First-principles data

| compound | space group | method | remark | result |
|---|---|---|---|---|
| InSbS$_{4}$ | #74 | r2SCAN meta-GGA | - | high-frequency dielectric constant 6.61; ionic dielectric constant 6.49; n 2.57; linear birefringence 0.266; sub-gap reflectivity R 0.193; clamped-ion polarisability 22.4 Å³ per formula unit |
| Cr$_{2}$ScRbO$_{8}$ | #164 | r2SCAN meta-GGA | has imaginary modes | high-frequency dielectric constant 3.29; ionic dielectric constant 5.94; n 1.81; linear birefringence 0.130; sub-gap reflectivity R 0.084; clamped-ion polarisability 21.2 Å³ per formula unit |
| Ga$_{5}$MnLa$_{3}$O$_{14}$ | #150 | r2SCAN+U and HSE06 | - | high-frequency dielectric constant 3.90; n 1.97; linear birefringence 0.042; sub-gap reflectivity R 0.107; clamped-ion polarisability 34.9 Å³ per formula unit; maximum polar LO phonon wavenumber 763 1/cm |
| Al$_{2}$Cs$_{2}$As$_{2}$O$_{7}$ | #44 | r2SCAN meta-GGA | - | high-frequency dielectric constant 2.79; ionic dielectric constant 3.88; n 1.67; linear birefringence 0.048; sub-gap reflectivity R 0.063; clamped-ion polarisability 21.9 Å³ per formula unit |